Simulation summary

Task: estimate the r²SCAN with the coupling to phonons result for Hf$_{6}$RuSb$_{2}$ (P$\bar{6}$2m).
Answer: electronic heat capacity coefficient γ$_{el}$ (r2SCAN functional) 22.82 mJ/(mol K²)